Simulation summary

Q: What does rev-vdW-DF2 give for the sublimation 1/3 Sn3(Me)6S3(s) → SnC2H6S(g) (molecular solid, P21/c, 8 f.u. per primitive cell) (remark: this method missed its lab check on differences between like compounds; probably too high, as the crystal has no thermal expansion or disorder)?
A: The Δ_subS at 298 K and 1 bar is 196 J/(mol K).

Task: estimate the rev-vdW-DF2 result for solid Cr(C6H7N)(CO)3 (C6H7N has SMILES Nc1ccccc1) (molecular solid, P-1, 2 f.u. per primitive cell) (remark: this method missed its lab check on differences between like compounds; probably too high, as the crystal has no thermal expansion or disorder).
Answer: Δ_subS at 298 K and 1 bar 212 J/(mol K)